Computed values

LDA run on ScHfP2 (space group I4_1/amd), (110) face, film 9.2 angstroms in thickness finished: work function = 3.85 eV
HSE06 run on RuNi3Cu2 (space group P3m1), (11-20) face, film 7.6 angstroms in thickness (remark: doubtful: it includes the strain energy of another functional's geometry) finished: surface energy = 1.73 J/m2